Calculated properties

With HSE06, we obtain for a pair made of a S dopant on an O site and an O vacancy defect in wurtzite zinc monoxide (charge +1, spin 1/2, about Cs symmetry, nucleus: Zn with 3 O at 1.93 to 1.94 Å, 3.07 Å from the atom with the most spin, mean of 2 alike) (remark: this charge is never the stable one; the isotropic part lacks core polarization) a principal ⁶⁷Zn hyperfine value (smallest in size) of 72.0 MHz, a principal ⁶⁷Zn hyperfine value (middle in size) of 72.5 MHz and a principal ⁶⁷Zn hyperfine value (largest in size) of 91.7 MHz.